First-principles data

Ge8SeS3Te4, two-dimensional crystal; rMS-RPBEl (remark: doubtful: it includes the strain energy of another functional's geometry); E_mix (reference: Ge2SeTe and Ge2STe sheets of the same type): 0.680 meV per atom
tetragonal PbSe2 (I4/mcm), Cl substitutional on Se (Cl_Se), 1 in 16; PET-OMat-S (machine-learned potential); energy of substitution: -0.46 eV